Simulation summary

1. tetragonal Pb3Si5 (#121): DFT-HSE06 (remark: doubtful) computed band gap 0.3 eV
2. LaYTl2S4 (P2/m), +2.4% biaxial strain in the (001) plane, other dimensions held: DSH computed band gap 2.7 eV
3. cubic FeSi2 (#225): DFT-HSE06 computed band gap 0.0 eV; vs observed: FeSi2 (Cmce): band gap 0.88 eV (thermal gap extrapolated to 0 K, intrinsic resistivity)
4. hexagonal PtTaSi (#186): LDA (VWN) computed band gap 0.0 eV
5. orthorhombic ordered Cd0.25Zn0.75Te (#25): DFT-HSE06 computed band gap 1.9 eV
6. orthorhombic AlCo3W2 (#65), -1.2% biaxial strain in the (001) plane: r²SCAN+SOC computed band gap 0.0 eV
7. AgSbTe2 (Pnma): DD-r²SCANH computed band gap 1.0 eV; vs observed: AgSbTe2 (rocksalt, Fm-3m): band gap 0.01 eV
8. tetragonal ZnCu2V (#123): DFT (LDA) computed band gap 0.0 eV
9. Sn3Ge5 (P-4m2), +1.5% biaxial strain in the (110) plane: DFT-r2SCAN computed band gap 0.0 eV
10. CsK2Rb2F5 (C2/m), -3% uniaxial strain along [001], other dimensions held: revPBE0 computed band gap 8.8 eV
11. Cd2HgSe3 (P3m1): DFT-HSE06 computed band gap 0.8 eV
12. monoclinic Pt2RuSc3 (#12): BEEF-vdW computed band gap 0.0 eV
13. tetragonal Mg4KPAs2 (#123): DFT-r2SCAN computed band gap 1.5 eV
14. Zr2TaNb5O12 (P1): DFT-HSE06 computed band gap 1.9 eV
15. Cd3Hg2S4Te (Imm2), at 1 GPa: r²SCAN50 computed band gap 3.0 eV
16. GaAlBP3 (P3m1): rSCAN computed band gap 1.3 eV
17. rhombohedral ordered Sc0.625Ga0.375N (#166): r²SCAN0 computed band gap 3.0 eV
18. cubic InSn3O (#221), +2% biaxial strain in the (001) plane: DFT-HSE06 computed band gap 0.0 eV
19. orthorhombic CoTa (#63): DFT-HSE06 computed band gap 0.0 eV
20. trigonal ordered Mg2Sn0.5Si0.5O4 (#156): DFT-HSE06 computed band gap 4.8 eV
21. trigonal PtSnS2Te2 (#156), -1% biaxial strain in the (0001) plane: r²SCAN+D3(BJ) computed band gap 0.0 eV
22. cubic Rh7Nb (#225): DFT-HSE06 computed band gap 0.0 eV
23. orthorhombic B2NP (#26), -1.2% biaxial strain in the (100) plane: DFT-PBEsol computed band gap 0.7 eV
24. LiNbO3-type ZnGeO3 (R3c), +2% uniaxial strain along [11-20]: PBEsol+U computed band gap 2.0 eV